r2SCAN+rVV10 run on galena (PbS) [Fm-3m, #225] finished: ρ = 7.58 g/cc, cohesive energy of the solid = 3.76 eV per atom; vs experiment: density = 7.6 g/cm³ (rock salt, 300 K), cohesive energy = 135.9 kcal/mol (NaCl type)
r²SCAN run on Ag2PbBr4 [I4/mmm, #139], NSP calculation finished: E_f = -0.67 eV per atom
r²SCAN run on La3GaN [Cmcm, #63] finished: max. atomic moment = 0.10 Bohr magnetons, net magnetization = 0.08 T, abs((N_↑ − N_↓)/(N_↑ + N_↓)) at E_F = 30 %
isotropic Eliashberg theory in PBEsol run on CuBe [P2_13, #198] finished: superconducting transition temperature from isotropic Eliashberg theory = 4.7 K